First-principles data

amorphous Hf55Al27Si18 oxide | r2SCAN+rVV10 (remark: a learned potential made the glass) | volumetric mass density: 6.716 g cm⁻³ | E-modulus: 136.586 GPa | cation coordination number (mean): 5.455 | average bond length: 1.972 Å | energy of formation ΔEf: -3.441 eV atom⁻¹
amorphous Ga–In–O (38 at.% Ga, 2 at.% In and 60 at.% O) | r2SCAN+rVV10 (remark: a learned potential made the glass) | volumetric mass density: 5.361 g cm⁻³ | E-modulus: 122.176 GPa | cation coordination number (mean): 4.667 | average bond length: 1.908 Å | energy of formation ΔEf: -1.993 eV atom⁻¹
amorphous Si–Sc–Ta–O (22.4 at.% Si, 9.3 at.% Sc, 2.8 at.% Ta and 65.6 at.% O) | a learned potential | volumetric mass density: 2.993 g cm⁻³ | total atomic number density: 69.468 atoms/nm³ | mean coordination number (CN) of cations: 4.517
amorphous Sn–In–Zn–O (18.6 at.% Sn, 11 at.% In, 8.3 at.% Zn and 62 at.% O) | r2SCAN+rVV10 (remark: a learned potential made the glass) | volumetric mass density: 6.412 g cm⁻³ | E-modulus: 108.464 GPa | cation coordination number (mean): 5.457 | average bond length: 2.079 Å | energy of formation ΔEf: -1.723 eV atom⁻¹
amorphous FeWB (atomic ratio Fe:W:B = 72:13:15) | DFT-r2SCAN (remark: a learned potential made the glass) | density d: 9.52 g cm⁻³
amorphous SnSiTe (atomic ratio Sn:Si:Te = 15:46:39) | r2SCAN+rVV10 (remark: a learned potential made the glass) | density d: 4.56 g cm⁻³
amorphous AgSe (atomic ratio Ag:Se = 19:81) | r2SCAN+rVV10 (remark: a learned potential made the glass) | volumetric mass density: 5.335 g cm⁻³ | E-modulus: 22.309 GPa | mean coordination number: 3.058 | average bond length: 2.553 Å | energy of formation ΔEf: 0.068 eV atom⁻¹
amorphous MoZr (atomic ratio Mo:Zr = 71:29) | DFT-r2SCAN (remark: a learned potential made the glass) | volumetric mass density: 8.720 g cm⁻³ | mean coordination number: 12.85 | average bond length: 2.987 Å | energy of formation ΔEf: 0.214 eV atom⁻¹
amorphous SbTeSe (atomic ratio Sb:Te:Se = 31:45:24) | r2SCAN+rVV10 (remark: a learned potential made the glass) | volumetric mass density: 5.591 g cm⁻³ | E-modulus: 19.170 GPa | mean coordination number: 2.467 | average bond length: 2.778 Å | energy of formation ΔEf: -0.047 eV atom⁻¹
amorphous Hf–Mg–Sr–O–N (29.1 at.% Hf, 4.4 at.% Mg, 2.9 at.% Sr, 59.8 at.% O and 3.8 at.% N) | r2SCAN+rVV10 (remark: a learned potential made the glass) | density d: 8.64 g cm⁻³
amorphous FeNbSiB (atomic ratio Fe:Nb:Si:B = 76:2:13:9) | DFT-r2SCAN (remark: a learned potential made the glass) | density d: 7.10 g cm⁻³
amorphous Si66Al12P12Y10 oxide | r2SCAN+rVV10 (remark: a learned potential made the glass) | density d: 2.61 g cm⁻³
amorphous Si–Ba–O (29.6 at.% Si, 5.6 at.% Ba and 64.8 at.% O) | r2SCAN+rVV10 (remark: a learned potential made the glass) | volumetric mass density: 2.898 g cm⁻³ | E-modulus: 56.055 GPa | cation coordination number (mean): 4.509 | average bond length: 1.942 Å | energy of formation ΔEf: -3.041 eV atom⁻¹
amorphous SbTeSe (atomic ratio Sb:Te:Se = 38:24:38) | r2SCAN+rVV10 (remark: a learned potential made the glass) | volumetric mass density: 5.467 g cm⁻³ | E-modulus: 19.754 GPa | average bond length: 2.736 Å | energy of formation ΔEf: -0.115 eV atom⁻¹
amorphous Al–La–Si–O (33.1 at.% Al, 3.1 at.% La, 3.1 at.% Si and 60.6 at.% O) | r2SCAN+rVV10 (remark: a learned potential made the glass) | density d: 3.47 g cm⁻³
amorphous Co90Hf10 | DFT-r2SCAN (remark: a learned potential made the glass; some cells are partly ordered) | density d: 9.92 g cm⁻³
amorphous GeSbSeS (atomic ratio Ge:Sb:Se:S = 31:30:34:5) | r2SCAN+rVV10 (remark: a learned potential made the glass) | density d: 5.13 g cm⁻³
amorphous Hf–Ga–Zr–O (23.4 at.% Hf, 9.4 at.% Ga, 2.1 at.% Zr and 65.1 at.% O) | r2SCAN+rVV10 (remark: a learned potential made the glass) | density d: 8.19 g cm⁻³
amorphous WCuFe (atomic ratio W:Cu:Fe = 58:25:17) | DFT-r2SCAN (remark: a learned potential made the glass; some cells are partly ordered) | density d: 15.2 g cm⁻³
amorphous Hf–Al–O–N (33.7 at.% Hf, 2.9 at.% Al, 46.2 at.% O and 17.1 at.% N) | r2SCAN+rVV10 (remark: a learned potential made the glass) | density d: 9.50 g cm⁻³
amorphous Al–Si–K–O (16.1 at.% Al, 14.5 at.% Si, 10.8 at.% K and 58.6 at.% O) | r2SCAN+rVV10 (remark: a learned potential made the glass) | volumetric mass density: 2.399 g cm⁻³ | E-modulus: 57.891 GPa | cation coordination number (mean): 4.859 | average bond length: 2.164 Å | energy of formation ΔEf: -2.976 eV atom⁻¹
amorphous Si–Sc–O–N (34.4 at.% Si, 2.2 at.% Sc, 46.3 at.% O and 17.1 at.% N) | a learned potential | volumetric mass density: 2.563 g cm⁻³ | total atomic number density: 75.489 atoms/nm³ | mean coordination number (CN) of cations: 4.065
amorphous Si78Sc22 oxynitride with 9% N | a learned potential | volumetric mass density: 2.572 g cm⁻³ | total atomic number density: 72.031 atoms/nm³ | mean coordination number (CN) of cations: 4.302
amorphous GeAsSe (atomic ratio Ge:As:Se = 25:22:53) | r2SCAN+rVV10 (remark: a learned potential made the glass) | volumetric mass density: 4.403 g cm⁻³ | E-modulus: 18.938 GPa | mean coordination number: 2.723 | average bond length: 2.415 Å | energy of formation ΔEf: -0.119 eV atom⁻¹